Simulation summary

Task: estimate the rev-vdW-DF2 result for the band of the symmetric Si-C stretch of CH3 bonded to Si (mixed with the symmetric Si-O stretch of O bonded to two Si; one mode per cell) at the reacting site before the step O-SiMe3* + ZnEt2 → O-ZnEt* + SiMe3Et (earlier: SiMe3(NMe2) binds at O-H and loses NMe2 as HNMe2) on α-cristobalite SiO2(101) slab bearing 4.9 single silanols (≡Si-OH) per square nanometer of surface (1.6 nm² surface cell).
Answer: mean bond length ⟨r⟩ of the stretching bonds 1.871 Å